When WPoO6 (R-3) is calculated with r2SCAN+U, the B0 is 70 GPa. We ran r2SCAN+rVV10 on a (0 0 1)-oriented surface of SrAu2SnSe4 (I222, #23) (remark: the crystal distorts in a learned potential) and found that its E_vac − E_CBM (semilocal DFT) is 4.76 eV and its semilocal ionization energy is 5.62 eV. We ran the study of adsorption in HSE06 (starting from r2SCAN's structures) on a (0 1 0)-oriented surface of ordered In0.75Ga0.25N (Pmn2_1, #31) and found that its sulfur adsorption energy calculated with the HSE06 hybrid functional is -0.52 eV. We ran r²SCAN on CuSi2N3 (Cc, #9) and found that its high-frequency dielectric constant ε∞ (r2SCAN) is 5.70. When a (1 1 0)-oriented surface of Ag2GaO3 (C2/m, #12) is calculated with r²SCAN (remark: may be polar), the surface energy σ is 0.82 J/m2. When Cs3Ti8O16 (C2/m, #12) is calculated with r²SCAN (remark: the magnetic order is undecided), the maximum atomic magnetic moment μ_max is 0.40 Bohr magnetons, the magnetization is 0.00 T, the abs((N_↑ − N_↓)/(N_↑ + N_↓)) at EF is 0.00 % and the FM stabilisation energy against the most favourable competing order is 0.0 meV per magnetic atom. We ran r²SCAN on Ba3Mo2O6N2 (R-3m, #166) and found that its mass per unit volume is 5.45 g cm⁻³, its ΔE vs. competing phases is 9 meV/atom and its E_coh is 5.74 eV/atom. We ran HSE06 on clinopyroxene MgGeO3 (C2/c) and found that its magnetic moment per atom is 0.00 μB/atom.